When zirconium titanium silicide (ZrTiSi₂) (Pmmm, orthorhombic) is calculated with PBEsol, the lowest optical phonon frequency at Γ (imaginary shown as negative) is 66.87 cm-1. We ran PBEsol on cesium rhenium phosphide (CsRe₂P₂) (I4/mmm, tetragonal) and found that its lowest optical phonon frequency at Γ (imaginary shown as negative) is 63.54 cm-1. We ran MACE-MPA-0 (machine-learned potential) on the Ni-Ag-Cu compound NiAgCu₂ (P4/mmm, tetragonal) and found that its lowest optical phonon frequency at Γ (imaginary shown as negative) is 116.3 cm-1. When silver zinc gallium arsenide (AgZnGaAs₂) (P2/m, monoclinic) is calculated with PET-MAD-S 1.6 (machine-learned potential), the lowest optical phonon frequency at Γ (imaginary shown as negative) is -84.95 cm-1. When CaF2-type Al₂Pt is calculated with r2SCAN, the lowest optical phonon frequency at Γ (imaginary shown as negative) is 236.3 cm-1. When zinc selenide (ZnSe) (-1.5% (001) biaxial strain) is calculated with PBE, the lowest optical phonon frequency at Γ (imaginary shown as negative) is 198.8 cm-1. When ruthenium nickel silicide (Ru₃NiSi₄) (R3, rhombohedral) is calculated with PET-OMat-S (machine-learned potential), the lowest optical phonon frequency at Γ (imaginary shown as negative) is 117.9 cm-1. We ran SevenNet-l3i5 (machine-learned potential) on HgZnTe2 (P3m1) and found that its lowest optical phonon frequency at Γ (imaginary shown as negative) is 27.33 cm-1. We ran PBEsol on cadmium zinc selenide (CdZnSe₂) (P6₃mc, hexagonal) (-3% (0001) biaxial strain) and found that its lowest optical phonon frequency at Γ (imaginary shown as negative) is 28.74 cm-1. We ran PBEsol on Cu3Au-type Pt₃V and found that its lowest optical phonon frequency at Γ (imaginary shown as negative) is 114.3 cm-1. When HfFeB (P-62m) is calculated with MACE-MPA-0 (machine-learned potential), the lowest optical phonon frequency at Γ (imaginary shown as negative) is 108.2 cm-1. When SnGeO₄ (Cmmm, orthorhombic) (P = 7.5 GPa) is calculated with rigid-ion Morse (force field), the lowest optical phonon frequency at Γ (imaginary shown as negative) is 181.9 cm-1. We ran MACE-MPA-0 (machine-learned potential) on hafnium zirconium titanium sulfide (HfZrTi₂S₈) (Pm, monoclinic) and found that its lowest optical phonon frequency at Γ (imaginary shown as negative) is 70.90 cm-1. When CaSO₄ (F-43m, cubic) (uniaxial strain ε = +1% along [111]) is calculated with PBE, the lowest optical phonon frequency at Γ (imaginary shown as negative) is -31.89 cm-1, the average high-frequency dielectric constant is 1.833, the n_avg (long-wavelength limit, mean over directions) is 1.354 and the birefringence n∥ − n⊥ relative to the optic axis is 0.002. When unstrained CaSO4 (anhydrite) is measured, the refractive index is 1.57 (at 589 nm, birefringent, single value). When unstrained CaSO4 (anhydrite, Cmcm) is measured, the electronic permittivity is 2.5 (polycrystal, at optical frequencies) and the size of the birefringence is 0.044 (at 589 nm). We ran PBE on Ge₃Si (P3m1, trigonal) and found that its lowest optical phonon frequency at Γ (imaginary shown as negative) is 62.58 cm-1. We ran rigid-ion Morse (force field) on GeSiO₄ (Cmmm, orthorhombic) (lattice parameters set to SnSiO₄ values) and found that its lowest optical phonon frequency at Γ (imaginary shown as negative) is -229.2 cm-1. We ran PET-MAD-S 1.6 (machine-learned potential) on SrPd2As2 (I4/mmm) (at 2 GPa) and found that its lowest optical phonon frequency at Γ (imaginary shown as negative) is 26.58 cm-1. When Ga₃As₂Sb (Imm2, orthorhombic) is calculated with r2SCAN, the lowest optical phonon frequency at Γ (imaginary shown as negative) is 65.46 cm-1. We ran r2SCAN on Ta2Nb3N5 (P-6m2) (-2.25% biaxial strain in the (0001) plane, other dimensions held) and found that its lowest optical phonon frequency at Γ (imaginary shown as negative) is 97.59 cm-1. We ran LDA on 2H-InAs and found that its lowest optical phonon frequency at Γ (imaginary shown as negative) is 38.65 cm-1. We ran r2SCAN on double perovskite NbYBa₂O₆ (-0.5% (111) biaxial strain) and found that its lowest optical phonon frequency at Γ (imaginary shown as negative) is -82.78 cm-1. When sodium yttrium selenide (NaYSe₂) (R-3m, rhombohedral) is calculated with PBE, the lowest optical phonon frequency at Γ (imaginary shown as negative) is 111.6 cm-1. We ran PET-MAD-S 1.6 (machine-learned potential) on Zr₂N₂O (I4/mmm, tetragonal) (P = 3 GPa) and found that its lowest optical phonon frequency at Γ (imaginary shown as negative) is 143.5 cm-1. When Mg₂GeO₄ (P-3m1, trigonal) (+1% biaxial strain in (0001), no Poisson relaxation) is calculated with PBE, the lowest optical phonon frequency at Γ (imaginary shown as negative) is 125.2 cm-1, the average high-frequency dielectric constant is 3.143, the n_avg (long-wavelength limit, mean over directions) is 1.773 and the birefringence n∥ − n⊥ relative to the optic axis is 0.070. When unstrained Mg2GeO4 (spinel, Fd-3m) is measured, the refractive index is 1.768 (at 589 nm).